Calculated properties

Calculations on bis(ethylcyclopentadienyl)ruthenium adsorbed on a full inhibitor layer of butylphosphonic acid (bound by BuPO3H2 → PC4H10O3* + ½ H2; 5.4 per nm²) on bare W(110) (1.48 nm² cell, gas at 10 Pa) with transition-state theory on r2SCAN+rVV10 (remark: not checked against measurements; with estimated vibrations) yield a log10 of the equilibrium fractional coverage by the intact molecule at 250 °C, ignoring reactions of -9.5.
Calculations on tetrakis(ethylmethylamido)hafnium adsorbed on a full inhibitor layer of acetic acid (bound by AcOH + NH2* → C2H3O2* + NH3; 4.3 per nm²), less one molecule per cell, on amorphous Si₃N₄ with surface densities of 4.3 NH₂ and 4.3 NH per nm² (1.16 nm² supercell, gas pressure 10 Pa) with transition-state theory on rev-vdW-DF2//r2SCAN+rVV10 (remark: not checked against measurements; crowded by its periodic images; one patch of a glass that a learned potential made; the slab has a lower form; with estimated vibrations) yield a log10 of the equilibrium fractional coverage by the intact molecule at 250 °C, ignoring reactions of -8.9.